crystal  symmetry  system  theory  remark  ²⁷Al isotropic hyperfine coupling constant [MHz]  b(²⁷Al) = (A_∥ − A_iso)/2 [MHz]
wurtzite aluminium nitride  P6₃mc  germanium atom occupying a nitrogen lattice site, charge +2, spin 3/2, about C3v symmetry, nucleus: Al with 4 N at 1.86 to 2.11 Å, 1 Ge at 2.44 Å and 3 Al at 2.61 Å, 2.44 Å from the atom with the most spin  HSE06  the isotropic part lacks core polarization  -14.5  2.99
corundum (aluminium oxide)  -  nitrogen–nitrogen complex (N_O–N_O), charge +1, spin 1/2, about C1 symmetry, nucleus: Al with 5 O at 1.84 to 1.98 Å and 1 N at 2.00 Å, 2.83 Å from the atom with the most spin  DD-PBE0 on HSE06 geometries  the isotropic part lacks core polarization  64.3  6.55